Calculated properties

LAK on r²SCAN geometries run on am-InGaZnO₄, O atom (bonded to 2 In and 2 Ga; 3.04 Å from the defect) at an O vacancy holding one H (charge +1; as H on metal; the missing O was bonded to 2 In, 1 Ga and 1 Zn; nearest metals Ga at 2.0 Å, In at 2.3 Å, Zn at 2.3 Å, In at 2.4 Å and Zn at 3.3 Å) (remark: such values missed their lab check; a learned potential made the glass) finished: quadrupole coupling C_Q of ¹⁷O = -2.50 MHz
LAK on r²SCAN geometries run on amorphous In-Ga oxide (In:Ga = 3:1), O atom (bonded to 3 In and 1 Ga at 2.09 to 2.13 Å), defect-free, quenched sample 1 (remark: such values missed their lab check; a learned potential made the glass) finished: quadrupole coupling C_Q of ¹⁷O = 1.61 MHz
LAK on r²SCAN geometries run on amorphous indium gallium zinc oxide with an atomic ratio of In:Ga:Zn = 1:4:1, O atom (bonded to 1 In and 2 Ga; 2.69 Å from the defect) at interstitial H (charge -1; as a hydroxyl; nearest metals Ga at 2.4 Å, In at 2.4 Å, Ga at 2.6 Å, Ga at 2.7 Å and Ga at 3.3 Å) (remark: such values missed their lab check; a learned potential made the glass; metals trap two of the electrons, and in HSE06 such forms are almost never as stable as charge +1; includes a lasting rearrangement of the glass) finished: quadrupole coupling C_Q of ¹⁷O = -2.77 MHz
HSE06 on r²SCAN geometries run on non-crystalline In-Ga oxide of metal composition In:Ga = 1:5, O atom (bonded to 4 Ga at 1.87 to 2.09 Å), quenched sample no. 2, free of defects (remark: such values missed their lab check; a learned potential made the glass) finished: quadrupole coupling C_Q of ¹⁷O = 2.37 MHz
HSE06 on r²SCAN geometries run on amorphous indium gallium zinc oxide with an atomic ratio of In:Ga:Zn = 4:2:3, O atom (bonded to 1 In and 2 Zn; 3.96 Å from the defect) at an O vacancy (charge 0; the missing O was bonded to 1 In, 1 Ga and 1 Zn; nearest metals Ga at 1.6 Å, Zn at 1.7 Å, In at 2.3 Å, In at 3.0 Å and Zn at 3.1 Å) (remark: such values missed their lab check; a learned potential made the glass) finished: quadrupole coupling C_Q of ¹⁷O = -3.44 MHz
HSE06 on r²SCAN geometries run on amorphous indium gallium zinc oxide with an atomic ratio of In:Ga:Zn = 1:3:2, O atom (bonded to 3 Ga and 1 Zn; 3.20 Å from the defect) at an O vacancy (charge 0; the missing O was bonded to 1 Ga and 3 Zn; nearest metals Zn at 1.4 Å, Ga at 1.6 Å, Zn at 2.0 Å, Zn at 2.0 Å and Ga at 3.1 Å) (remark: such values missed their lab check; a learned potential made the glass) finished: quadrupole coupling C_Q of ¹⁷O = -2.42 MHz